Formula; Space group; Case; Method; Superconducting temperature with 0.1 holes per atom [K]; Superconducting temperature by anisotropic theory with 0.1 holes per atom [K]; Electron-phonon coupling λ with 0.1 holes per atom; Logarithmic mean energy of the phonons that couple with 0.1 holes per atom [meV]
Ag2Ga2SeS3; C2; carriers: holes, per-atom: 0.1; GGA-PBEsol; 0.2; 0.3; 0.36; 11.2
MgAl2Te4; I-4; carriers: holes, per-atom: 0.1; GGA-PBEsol; 3.0; 3.2; 0.77; 6.9
Ag2BeGeSe4; I-4; carriers: holes, per-atom: 0.1; GGA-PBEsol; 0.3; 0.4; 0.38; 9.9
Cu2InBSe4; I-4; carriers: holes, per-atom: 0.1; GGA-PBEsol; 0.4; 0.6; 0.38; 14.5
Mg2Ge2As3P; C2; carriers: holes, per-atom: 0.1; GGA-PBEsol; 6.9; 7.6; 0.95; 9.7
GeSi7; P-43m; carriers: holes, per-atom: 0.1; GGA-PBEsol; 0.4; 0.4; 0.35; 27.4